Calculated properties

Compound  Symmetry  Case  Functional  Remark  Relaxation volume in charge state -1 with the Fermi level at the valence band maximum [Å^3]  Relaxation volume ΔV$_{rel}$ of the -1 charge state, Fermi energy at the conduction band edge [Å^3]
beta-gallium(III) oxide  C2/m, no. 12  fluorine at an interstitial site (F$_\text{i}$), in the lowest form on its migration path  hybrid DFT (HSE06)  not checked against measurements  10.0  2.5